Calculated properties

PET-OMat-S (machine-learned potential) predicts that Au₆ZnCu (space group P4/mmm, tetragonal) has a volume of 16.8 Å³/atom. r2SCAN+rVV10 predicts that the point defect Nᵢ⁰ in Pt₃Se₄ (space group R3̄m, rhombohedral) (periodic cell with 28 atoms) has a density of states within about 0.4 eV of the Fermi level of 0.361 states/eV per atom.